PBEsol run on BaIrPdO6 (space group P312) finished: magnetic moment = 0.3 Bohr magnetons per atom